Q: What does derived from the RPA on a second structure type (on r2SCAN's orbitals) give for La1 Pt1 Sb1 in F-43m, #216 (type: ZrBeSi)?
A: The absolute value of ΔE_RPA relative to the ZrBeSi structure type is 34 meV per atom.